First-principles data

r2SCAN predicts that S_C at the Si-core 90° Shockley partial in the basal plane of CSi in No. 186 (4H polytype, Burgers vector 1/3⟨1-100⟩, line along ⟨11-20⟩, glide plane (0001), core structure: glide set, with the single-period reconstruction, one defect per 12.3 Å of line) (remark: this method missed its lab check in Si) has a binding energy to the dislocation (positive if they attract, Fermi level 0.51 eV above the valence band) of 1.31 eV and a binding energy to the dislocation (positive if they attract, Fermi level 2.07 eV above the valence band) of 2.47 eV.

r2SCAN predicts that substitutional Re on the Si site at a perfect screw dislocation in Si in No. 227 (Burgers vector 1/2⟨110⟩, line along ⟨110⟩, core structure: glide set, reconstructed with a double period, one defect per 15.4 Å of line) (remark: this method missed its lab check) has a binding energy to the dislocation (positive if they attract, charge -1) of 0.86 eV and a binding energy to the dislocation (positive if they attract, charge 0) of 0.90 eV.

HSE06 on r²SCAN geometries predicts that cadmium on the boron sublattice at the As-core 90° Shockley partial dislocation in AsB in No. 216 (Burgers vector 1/6⟨112⟩, line along ⟨110⟩, glide plane (111), core structure: glide set, with the double-period reconstruction, one defect per 13.5 Å of line) (remark: the same calculation in r2SCAN missed its lab check in Si; includes the potential of a charged line, which depends on the cell) has a binding energy to the dislocation (positive if they attract, charge -1) of 2.49 eV.

dielectric-dependent r²SCAN hybrid on r²SCAN geometries predicts that the In vacancy at the In-core 30° Shockley partial in InP in No. 216 (Burgers vector 1/6⟨112⟩, line along ⟨110⟩, glide plane (111), core structure: glide set, with its core atoms paired along the line, one defect per 16.7 Å of line) (remark: the same calculation in r2SCAN missed its lab check in Si; the core shifts or is rebuilt, so it depends on the defects' spacing; includes the potential of a charged line, which depends on the cell; a neighbour fills the vacancy at the core or in the bulk) has a binding energy to the dislocation (positive if they attract, charge +1) of 2.03 eV.

HSE06 on r²SCAN geometries gives substitutional Te on the As site at a perfect screw dislocation in AsGa in No. 216 (Burgers vector 1/2⟨110⟩, line along ⟨110⟩, core structure: glide set, reconstructed with a double period, one defect per 16.0 Å of line) (remark: the same calculation in r2SCAN missed its lab check in Si) a binding energy to the dislocation (positive if they attract, charge +1) of 0.35 eV.